Computed values

With DFT-r2SCAN, we obtain for magnesium-doped HfO2, monoclinic P21/c polymorph, 3.12% cation-site substitution, 1.56% of O sites vacant as compensation (clamped to the polar phase's (001) plane at +3% biaxial strain, in its own lowest orientation, one quasi-random Hf31MgO63 cell) (remark: not checked against measurements) an εr^S (static, mean) of 17.9, a strain-clamped static permittivity along the film normal, with both the long axis and the twofold axis in the plane of the film of 19.5, an average high-frequency dielectric constant ε∞ of 4.47, a minimum principal value of the static relative permittivity tensor at fixed strain of 15.4, an intermediate principal static dielectric constant at constant strain of 18.7 and a largest principal static εr at constant strain of 19.7.